Calculations on the reaction cyclo[CH2CH2CH2CHCHCH]* → chd* + H* on Al-terminated RuAl(100) (chd: 1,3-cyclohexadiene) with optB88-vdW//rev-vdW-DF2 (remark: not checked against measurements) yield a reaction energy (each species adsorbed separately) of 0.03 eV.

Calculations on a Ga atom (with a share of the trapped electrons; neighbours O at 1.80 and 1.89 Å; nearest metal Ga at 2.46 Å; 3.21 Å from the defect) at interstitial H (charge -1; as a hydroxyl; nearest metals Zn at 2.4 Å, Ga at 2.5 Å, In at 2.5 Å, In at 2.8 Å and Ga at 3.2 Å) in InGaZnO4 in a low-density amorphous state at 5.53 g/cm³ with LAK on r2SCAN geometries (remark: such values missed their lab check; a learned potential made the glass; metals trap two of the electrons, and in HSE06 such forms are almost never as stable as charge +1; includes a lasting rearrangement of the glass) yield a quadrupole coupling C_Q of ⁷¹Ga of 59.2 MHz and a field-gradient asymmetry η of 0.81.

With DFT (PBEsol), we obtain for the Mo solute–vacancy exchange jump into a neighboring W site of cubic tungsten (W) (#229) (migration path of 2.74 Å, initial-to-final site vector (0.5, 0.5, 0.5) in crystal coordinates) (remark: not checked against measurements) an energy barrier of 1.64 eV.

Calculations on the gas-phase ion-pair formation e⁻ + RuCp2 → RuCp⁺ + Cp⁻ + e⁻ with B2GP-PLYP-D3(BJ)//ωB97X-D3(BJ) (remark: not checked against measurements) yield a thermochemical threshold energy at 0 K of 10.06 eV.

Calculations on a single N dopant replacing a host atom 1.4 Å under the Mo(100) surface (nitrogen relaxes away from the ideal site) with r2SCAN+rVV10 on rescaled rev-vdW-DF2 geometries (remark: the same calculation in rev-vdW-DF2 missed its lab check on pure metals; metastable, as a structure with a displaced host atom lies lower) yield a substitution energy (N taken from gaseous NH3 minus 3/2 H2, Mo returned to solid Mo) of 0.63 eV and a segregation energy (from the like site 4.6 Å deep, negative if this site is favored) of -2.08 eV.

With HISS, we obtain for a Re-on-Si substitution (ReSi) in low quartz (silica) (total magnetic moment 2 μB for q = +1 and 1 μB for q = 0) (remark: such values missed their lab check) a vertical emission energy if radiative (electron capture at charge +1) of 2.99 eV, a vertical photoionization energy (electron release from charge 0) of 5.95 eV, a vertical emission energy if radiative (hole capture at charge 0) of 3.03 eV and a vertical photoionization energy (hole release from charge +1) of 5.98 eV.

Calculations on the reaction Mg* + TiF4(g) → [1 Ti in Mg's place, with 2 F adsorbed]* + MgF2(g) at a top Mg atom (originally bonded to 5 O) on adsorbate-free MgO(100) (in-plane supercell area: 1.41 nm2) with HSE06-D3(BJ)//r2SCAN+rVV10 (remark: not checked against measurements) yield a reaction energy of the conversion of 0.92 eV.

Calculations on sphalerite-type GaN with Ca and Hf occupying 25% and 25% of the cation sublattice, respectively (stress-free, Ga24Ca12Hf12N48 SQS supercell, one configuration) with r2SCAN meta-GGA (remark: not checked against measurements) yield an energy relative to the wurtzite phase of 105.2 meV per formula unit.

With LDA on r2SCAN+rVV10 geometries, we obtain for a freestanding (101)-oriented tetragonal HfO2 (P42/nmc) thin film with a thickness of 6 cation layers (indexed to lattice parameters 3.6, 3.6 and 5.2 Å, clean slab, each 45 Å² surface cell containing 1 O vacancy and 2 In on second-cation-layer Hf sites) (remark: not checked against measurements; the doped film is only metastable) a solution energy (taking up bixbyite In2O3 and giving off monoclinic HfO2) of 0.224 eV per In and a change on doping in the vacuum-level step (face near the dopants minus far face) of -0.83 eV.

With r2SCAN meta-GGA, we obtain for D513 Ni2Al3(11-20) under a thin melt-quenched TiN layer (layer of 44 atoms per nm², mean of 2 samples, 135 Å² surface cell) (remark: a learned potential made the layer) a mean Al-N bond length between added atoms and the substrate of 1.99 Å, a mean Al-Ti bond length between added atoms and the substrate of 2.92 Å, a mean Ni-N bond length between added atoms and the substrate of 1.99 Å and a mean Ni-Ti bond length between added atoms and the substrate of 2.85 Å.

With r2SCAN meta-GGA, we obtain for the V_N–H complex in trigonal ditantalum nitride (Ta2N) (#162) (lowest-energy N site, H coordinated to 6 Ta) a Bader charge of H of -0.69 e and a Bader volume of H of 4.6 Å³.

With HSE06 on r2SCAN geometries, we obtain for a Zn atom (bonded to 4 O; 3.94 Å from the defect) (the higher in coupling of 2 such) at an O vacancy holding two H (charge +2; as one H on metal and a hydroxyl; the missing O was bonded to 2 In and 2 Zn; nearest metals Zn at 2.0 Å, In at 2.1 Å, In at 2.6 Å, Zn at 3.0 Å and Zn at 3.0 Å) in amorphous In-Zn oxide (In:Zn = 1:2) (remark: such values missed their lab check; a learned potential made the glass) a quadrupole coupling C_Q of ⁶⁷Zn of 35.1 MHz.